Simulation summary

Crystal; Space group; Case; Theory; Remark; Result
4H-SiC; P63mc; Mn on Si's site, 4H polytype, charge +1, spin 1, on the hexagonal site of Si, about C3v symmetry, nucleus: Mn with 4 C at 1.91 to 1.92 Å, part of the defect and with the most spin; DD-PBE0 on HSE06 geometries; may be spin-contaminated; N↑ − N↓ in the atom's Voronoi cell 2.436 electrons
the gas-phase oxidative addition MoCp2 + NH3 → MoH(NH2)Cp2; -; -; PBE0-D3(BJ)//ωB97X-D3(BJ); the same calculation in ωB97M-V missed its lab check on activation energies; activation enthalpy at 298 K relative to the separated reactants on the singlet surface 62.5 kJ mol⁻¹